Compound  Space group  System  Theory  Remark  Substitutional energy [eV]
BaSi2  P4332  N substituting for Si, 1 in 32  HSE06  -  2.1
CaZrIr₄Si₄  P4/mmm  bismuth substitutional on silicon (site 2 of 2), 1 in 16  LDA  doubtful: it includes the strain energy of another functional's geometry  3.4
VCo₆Ge  P4/mmm  indium substitutional on germanium, 1 in 4  BEEF-vdW  doubtful: it includes the strain energy of another functional's geometry  1.3
RhCu3  I4/mmm  Fe substituting for Cu (site 1 of 2), 1 in 24  PET-OMat-S (machine-learned potential)  -  -0.1
NbPt₁₂Al₃  P4/mmm  silicon substitutional on aluminum (site 2 of 2), 1 in 6  r²SCAN+SOC  doubtful: it includes the strain energy of another functional's geometry  1.5
Mo₃Cr  Pm3̄n  cobalt substitutional on chromium, 1 in 8  HSE06  -  -0.2
Zr₂PdGe₂  C2/m  tin substitutional on germanium (next to 1 Ge, 3 Pd and 5 Zr), 1 in 12  vdW-DF-C09  doubtful: it includes the strain energy of another functional's geometry  1.0
Na₂CdSnS₄  I4̄  lithium substitutional on sodium (site 2 of 2), 1 in 8  r²SCAN+D3(BJ)  -  0.2
BiNbO₄  P1̄  platinum substitutional on niobium (site 1 of 2), 1 in 4  r²SCAN+D3(BJ)-ATM  -  9.2
Ru₂Al₃  I4/mmm  palladium substitutional on ruthenium, 1 in 18  PBEsol  -  -0.5
HfZr2Ga2  P4/mbm  Zn substituting for Ga, 1 in 12  r2SCAN  -  1.1
AgInTe₂  I4̄2d  lead substitutional on indium, 1 in 8  PBEsol  -  0.8
LiCd₂AlSe₄  I4̄  gallium substitutional on aluminum, 1 in 5  SevenNet-l3i5 (machine-learned potential)  -  0.7
chalcopyrite CdSiAs₂  -  bismuth substitutional on cadmium, 1 in 8  r2SCAN  -  2.3
Mn₂CoAl  F4̄3m  palladium substitutional on cobalt, 1 in 8  PBEsol  doubtful  0.2
BaAgAuS2  C2/m  Cu substituting for Au, 1 in 6  r²SCAN+rVV10+SOC  doubtful: it includes the strain energy of another functional's geometry  -0.2